{"formula": "Ru(0001), with a full layer of H in fcc hollows", "case": "inhibitor layer of butanethiol (bound by BuSH → C4H9S* + ½ H2), 1.57 nm² cell, 0.6 molecules per nm²", "xc": "r2SCAN+rVV10", "remark": "this layer may not form", "mean S–Ru bond distance between adsorbate and surface [Å]": 2.38, "average Bader partial charge of the largest surface-bound fragment of a molecule [e]": -0.14, "change in the cell's dipole moment from the uninhibited surface (positive if its positive end points outward) [e Å]": 0.42}